Computed values

gaseous AsO(OH)2, name: dihydroxooxoarsenic by binary-encounter-Bethe (BEB) theory on Hartree-Fock orbitals with an ωB97M-V threshold (remark: not checked against measurements; its ionization threshold is unsure) -> total ionization cross section at an incident electron energy of 12 eV 0.120 Å², total ionization cross section at an incident electron energy of 15 eV 0.461 Å², total ionization cross section at an incident electron energy of 20 eV 1.70 Å², total ionization cross section at an incident electron energy of 30 eV 4.08 Å², total ionization cross section at an incident electron energy of 50 eV 6.40 Å², total ionization cross section at an incident electron energy of 70 eV 7.21 Å²
CH3CH2CH2CH/CoSi(100) with mixed Co/Si termination by rev-vdW-DF2 -> shortest C-Si distance (adsorbate C, surface Si) 1.86 angstrom, shortest C-Co distance (adsorbate C, surface Co) 2.02 angstrom, shortest H-Co distance (adsorbate H, surface Co) 1.68 angstrom, longest carbon-carbon bond length in the adsorbate 1.53 angstrom, C-H bond length of the adsorbed species 1.21 angstrom
AuAl2 (Fm-3m), O trapped at a vacancy of Au by DFT-r2SCAN (remark: not checked against measurements) -> log₁₀(N_vac/N_host) for a trapped O fraction of 0.5 at T = 100 °C -27.7, log₁₀(N_vac/N_host) for a trapped O fraction of 0.5 at T = 400 °C -15.6, log₁₀(N_vac/N_host) for a trapped O fraction of 0.5 at T = 800 °C -9.9
gaseous MoF2⁺, quartet, cation of: molybdenum difluoride by B2GP-PLYP-D3(BJ)//ωB97X-D3(BJ) -> relative electronic energy of the doublet state (quartet = 0) 0.37 eV
Σ11 (77-1)/(-5-57)[1-10] asymmetric tilt grain boundary in diamond-cubic Si by DFT-PBEsol (remark: not checked against measurements; a lower structure may exist; may depend on the cell's size) -> W_sep 2.42 J m⁻²
Sc3Ni4Ge4 (Immm), r2SCAN structure, axes a < b < c by LAK -> (ρ₀λ)_a, constant mean free path 17.6 ×10⁻¹⁶ Ω m², ρ₀λ product along b (constant mean free path approximation) 36.7 ×10⁻¹⁶ Ω m², ρλ along the c axis at constant λ 26.2 ×10⁻¹⁶ Ω m², resistivity × mean free path (constant MFP, based on direction-averaged conductivity) 24.5 ×10⁻¹⁶ Ω m²
free-standing (-111) slab of monoclinic (P21/c) ZrO2 with 5 cation layers, 4 O adsorbed as peroxide per 44 Å² cell on each surface by r2SCAN on r2SCAN+rVV10 geometries (remark: not checked against measurements) -> surface energy per unit area (mean of both faces, relative to the crystal and free O2 at 0 K) 2.1 J m⁻², E_form from bulk monoclinic P21/c and free molecular O2 at 0 K 577.8 meV per cation, adsorption energy per O atom as peroxide, relative to the bare film and O2 (negative if favorable) 0.655 eV, absolute electrostatic potential energy difference between the vacuum regions on either side of the slab 0.00 eV
Ag at the bcc Mo Σ9 (221)[1-10] symmetric tilt GB, solute at its minimum-energy site, area per solute 0.89 nm² by DFT-r2SCAN -> shortest Ag-Mo distance from the solute 2.59 angstrom, q_Bader of the Ag solute -0.77 e, Voronoi volume of the Ag solute 16.9 Å^3